{"compound": "NiBF6", "space_group": "P-1, #2", "method": "r2SCAN+U", "maximum local magnetic moment [Bohr magnetons]": 1.03, "spontaneous magnetization [T]": 0.00, "lowest energy among non-FM spin configurations, referenced to FM [meV per magnetic atom]": -1}
{"compound": "Cr2VO5", "space_group": "P2/c, #13", "method": "r2SCAN+U", "remark": "the magnetic order is undecided", "maximum local magnetic moment [Bohr magnetons]": 2.46, "lowest energy among non-FM spin configurations, referenced to FM [meV per magnetic atom]": 0.0}
{"compound": "K2Mn3AlGe4", "space_group": "P4/nmm, #129", "method": "DFT-r2SCAN", "maximum local magnetic moment [Bohr magnetons]": 3.94, "spontaneous magnetization [T]": 0.00, "abs(P(E_F)) [%]": 0.00, "lowest energy among non-FM spin configurations, referenced to FM [meV per magnetic atom]": -67}
{"compound": "V3Mn6AlSi2", "space_group": "Immm", "method": "DFT-r2SCAN", "maximum local magnetic moment [Bohr magnetons]": 3.32, "spontaneous magnetization [T]": 1.00, "abs(P(E_F)) [%]": 60}